With DFT (r2SCAN), we obtain for TiCrN<sub>2</sub> (space group No. 123) (remark: doubtful: the cell and its end members may not have kept one structure) an energy of mixing from TiN and CrN in the Fm-3m structure of -33.48 meV/atom. With DFT (PBEsol), we obtain for TiCr<sub>3</sub>N<sub>4</sub> (space group No. 221) (remark: not the ground state; doubtful: the cell and its end members may not have kept one structure) an energy of mixing from TiN and CrN in the Fm-3m structure of -22.79 meV/atom.